First-principles data

When a defect pair of magnesium at the gallium position and boron at the gallium position in wurtzite GaN (charge 0, C1 symmetry, local vibrational mode: the 7th highest of 9, in a phonon gap) is calculated with r2SCAN, the fraction of the mode's kinetic energy on one N atom 1.53 Å from the defect B atom is 0.24, the mode kinetic energy fraction on the defect B is 0.19, the fraction of the mode's kinetic energy on one N atom 1.49 Å from the defect B atom is 0.18, the fraction of the mode's kinetic energy on one N atom 1.55 Å from the defect B atom is 0.11 and the kinetic energy fraction of the mode localized on a Mg atom near the defect is 0.10.